DFT results

crystal  case  theory  remark  result
one H atom captured by and sitting in an O vacancy of amorphous SnO₂  EF at the conduction band edge, referenced to half the total energies of O₂ and H₂  DD-PBE0  a learned potential made the glass; not checked against measurements  site-to-site variation (standard deviation) of ΔHf for the defect with charge +1 0.45 eV
one H substituting for O in amorphous Al-Sn-Zn oxide (Al:Sn:Zn = 1:2:4)  EF at the conduction band edge, referenced to half the total energies of O₂ and H₂  hybrid DFT (HSE06)  a learned potential made the glass; not checked against measurements; some of its traps are shallow in r2SCAN, and may ionise in a larger cell; at some sites another trap is over 1 eV lower  site-to-site variation (standard deviation) of ΔHf for the defect with charge -1 0.61 eV